Within r2SCAN ΔSCF on r2SCAN+rVV10 geometries, a surface Mo atom (bonded to 10 Mo, and to Si of the adsorbate; level with the adsorbate-free surface's top heavy atom) beside reacted SiMeCl3 (split into CH3Si (on Mo) and 3 × Cl (on Mo)) on bare Mo(110) (coverage 0.89 per nm²) (remark: its lab check passed, but had no case like this; other products may be lower) is found to have a core-level Mo 3d5/2 binding energy (from the Fermi level, calibrated to one measured line) of 227.61 eV, a core-level Mo 3d5/2 binding-energy shift (relative to the substrate's own line) of -0.29 eV, an initial-state part of the Mo 3d5/2 shift (relative to the substrate's own line) of -0.26 eV and a final-state (screening) part of the Mo 3d5/2 shift (relative to the substrate's own line) of -0.03 eV.